According to r²SCAN, against HSE06's band edges, the point defect N_{O} in monoclinic ordered Hf0.5Zr0.5O2 (space group P21) has a defect's classical barrier to capture of 1.42 eV and a peak energy of the acceptor's emission of 2.46 eV.